DFT results

DFT-PBEsol run on trigonal Hf2NH in P-3m1, #164 finished: modulus of rigidity = 144 GPa, modulus of elasticity = 352 GPa
DFT-r2SCAN run on Y2Os3Ge5 in C2/c finished: modulus of rigidity = 71 GPa, modulus of elasticity = 185 GPa
DFT-r2SCAN run on CuRu2O4 in Fd-3m finished: modulus of rigidity = 25 GPa, modulus of elasticity = 72 GPa
DFT-r2SCAN run on hexagonal DyCdGa in P6_3mc, #186 finished: modulus of rigidity = 53 GPa, modulus of elasticity = 129 GPa
DFT-r2SCAN run on orthorhombic TaOsP in Pnma, #62 finished: modulus of rigidity = 114 GPa, modulus of elasticity = 304 GPa
DFT-r2SCAN run on tetragonal Cu4CdZnO8 in I-4, #82 finished: modulus of rigidity = 57 GPa, modulus of elasticity = 152 GPa
DFT-r2SCAN run on hexagonal YMgGa in P6_3/mmc, #194 finished: modulus of rigidity = 45 GPa, modulus of elasticity = 109 GPa
r2SCAN+U run on monoclinic NiMnO2F2 in P2/c, #13 finished: modulus of rigidity = 77 GPa, modulus of elasticity = 197 GPa